Simulation summary

CuHgBa₂O₄ (P4/mmm, #123), +2.4% equibiaxial strain in (100); optB88-vdW; N(E) within ~0.2 eV of E_F: 0.090 states/eV per atom